Calculated properties

When monoclinic K₂CdSnS₄ [C2] (+1.6% uniaxial strain along [010]) is calculated with DFT (PBEsol), the energy relative to the unstrained cell is 0.180 meV/atom and the uniaxial stress, positive in tension is 0.130 GPa. We ran SevenNet-l3i5 (machine-learned potential) on cubic ScIr₂Ga [Fm3̄m] (+2% biaxial strain in the (110) plane) and found that its energy relative to the unstrained cell is 9.058 meV/atom and its mean in-plane stress, positive in tension is 4.522 GPa. We ran MACE-MPA-0 (machine-learned potential) on zinc-blende BeTe (-1.5% uniaxial strain along [001]) and found that its energy relative to the unstrained cell is 1.018 meV/atom and its uniaxial stress, positive in tension is -0.921 GPa. We ran r2SCAN-L on alpha-cristobalite SiO2 [P41212] (+1% uniaxial strain along [001]) and found that its energy relative to the unstrained cell is -0.244 meV/atom and its uniaxial stress, positive in tension is 0.455 GPa. When tetragonal ZrGeO₄ [I4₁/amd] (-0.5% biaxial strain in the (001) plane) is calculated with r2SCAN meta-GGA, the energy relative to the unstrained cell is 0.662 meV/atom and the mean in-plane stress, positive in tension is -1.816 GPa. When SnBi2Se2Te2 [R3m] (-1.6% biaxial strain in the (0001) plane) is calculated with rVV10, the energy relative to the unstrained cell is 3.464 meV/atom and the mean in-plane stress, positive in tension is -1.077 GPa. When Ta2TiCo9 [P-3m1] (-3% biaxial strain in the (0001) plane) is calculated with EAM (force field), the energy relative to the unstrained cell is 28.79 meV/atom and the mean in-plane stress, positive in tension is -13.19 GPa. We ran DFT (PBEsol) on trigonal MgZn₃O₄ [P3m1] (+2.25% uniaxial strain along [0001], other dimensions held) and found that its energy relative to the unstrained cell is 2.822 meV/atom and its uniaxial stress, positive in tension is 4.440 GPa. When rhombohedral MgZnO₂ [R3̄m] (+1.6% uniaxial strain along [0001]) is calculated with r2SCAN meta-GGA, the energy relative to the unstrained cell is 2.280 meV/atom and the uniaxial stress, positive in tension is 4.892 GPa. When Hf3PtSe8 [P-3m1] (+1.6% biaxial strain in the (0001) plane) is calculated with rVV10, the energy relative to the unstrained cell is 5.277 meV/atom and the mean in-plane stress, positive in tension is 2.067 GPa. We ran r2SCAN+D3(BJ) on triclinic Mg₂AsP₇ [P1] (+2% biaxial strain in the (001) plane, other dimensions held) and found that its energy relative to the unstrained cell is 6.870 meV/atom and its mean in-plane stress, positive in tension is 2.666 GPa. When rhombohedral Hf₂Mn₃Ir [R3̄m] (-1% biaxial strain in the (11-20) plane) is calculated with optPBE-vdW (remark: not the ground state; doubtful), the energy relative to the unstrained cell is 3.196 meV/atom and the mean in-plane stress, positive in tension is -3.413 GPa. We ran DFT-LDA on trigonal AlB₂N₃ [P3m1] (-1% biaxial strain in the (11-20) plane) and found that its energy relative to the unstrained cell is 3.448 meV/atom and its mean in-plane stress, positive in tension is -7.820 GPa. We ran DFT (PBEsol) on monoclinic KNaMg₂Si₄O₁₀F₂ [C2/m] (-4.5% uniaxial strain along [100], other dimensions held) and found that its energy relative to the unstrained cell is 17.30 meV/atom and its uniaxial stress, positive in tension is -9.701 GPa. When graphite (C) [P6₃/mmc] (+1% uniaxial strain along [1-100]) is calculated with DFT-LDA, the energy relative to the unstrained cell is 2.819 meV/atom and the uniaxial stress, positive in tension is 10.43 GPa. When triclinic Mg₂V₂O₇ (+0.8% uniaxial strain along [100]) is calculated with MACE-MPA-0 (machine-learned potential), the energy relative to the unstrained cell is 0.254 meV/atom and the uniaxial stress, positive in tension is 0.811 GPa.